Simulation summary

Within HSE06, on the structure from r²SCAN+U, NaV2O4 [Pmmn] is found to have an ion-clamped dielectric constant of 4.85.

MoSc2O6 [P321, No. 150] was studied in DFT-r2SCAN, where its ion-clamped dielectric constant equals 5.39, its lowest optical phonon frequency at Γ equals 40 cm⁻¹, its wavenumber of the highest vibrational mode at the Brillouin zone center with TO–LO splitting equals 816 cm⁻¹, its average polar-mode frequency ⟨ω⟩ equals 86 cm⁻¹ and its minimum principal static dielectric constant εs,min equals 38.2.

In experiments on MgSe (rock-salt, Fm-3m), the electronic permittivity is 5.95. B3 MgSe was studied in DFT-r2SCAN, where its ion-clamped dielectric constant equals 4.24, its lowest optical phonon frequency at Γ equals 274 cm⁻¹ and its wavenumber of the highest vibrational mode at the Brillouin zone center with TO–LO splitting equals 343 cm⁻¹.

Within DFT-HSE06, LaNbO6Te [P-1, No. 2] is found to have an ion-clamped dielectric constant of 4.14, a lowest optical phonon frequency at Γ of 66 cm⁻¹ and a wavenumber of the highest vibrational mode at the Brillouin zone center with TO–LO splitting of 975 cm⁻¹.

YCsO2 [P63/mmc, No. 194] was studied in r²SCANh, where its ion-clamped dielectric constant equals 3.67, its lowest optical phonon frequency at Γ equals 45 cm⁻¹ and its wavenumber of the highest vibrational mode at the Brillouin zone center with TO–LO splitting equals 508 cm⁻¹.

Ba(N3)Cl [P21/m] was studied in r²SCANh, where its ion-clamped dielectric constant equals 3.02, its lowest optical phonon frequency at Γ equals 64 cm⁻¹ and its wavenumber of the highest vibrational mode at the Brillouin zone center with TO–LO splitting equals 2242 cm⁻¹.

Sr6CaSnB6O18 [R-3, No. 148] was studied in r²SCANh, where its ion-clamped dielectric constant equals 2.92, its lowest optical phonon frequency at Γ equals 86 cm⁻¹ and its wavenumber of the highest vibrational mode at the Brillouin zone center with TO–LO splitting equals 1392 cm⁻¹.

Within DFT-r2SCAN, HfLaSbO6 [P312, No. 149] is found to have an ion-clamped dielectric constant of 3.81, a lowest optical phonon frequency at Γ of 98 cm⁻¹, a wavenumber of the highest vibrational mode at the Brillouin zone center with TO–LO splitting of 683 cm⁻¹, an average polar-mode frequency ⟨ω⟩ of 158 cm⁻¹ and a minimum principal static dielectric constant εs,min of 15.6.